Computed values

Within DFT (r2SCAN), the Si–vacancy complex (Si_In–V_In) in indium phosphide (charge -1, C1 symmetry, local vibrational mode: the 7th highest of 7, in a phonon gap) is found to have a fraction of the mode's kinetic energy localized on the defect's Si atom of 0.27, a fraction of the mode's kinetic energy on a P atom 2.34 Å from the defect's Si atom (larger fraction of 2 such atoms) of 0.26, a kinetic energy fraction of the mode localized on a P neighbor at 2.32 Å from the defect Si of 0.09, a lesser of the fractional contributions to the mode kinetic energy from the 2 P neighbours 2.34 Å away from the Si of the defect of 0.04, a kinetic energy fraction of the mode localized on a P neighbor at 2.25 Å from the defect Si of 0.03 and an angular deviation from ⟨111⟩ of the motion of the silicon atom in the defect of 6 °.